DFT (PBEsol) gives a freestanding sheet of TiPBr (-3% uniaxial strain in its plane, at right angles to a shortest lattice vector) a workfunction of 5.48 eV.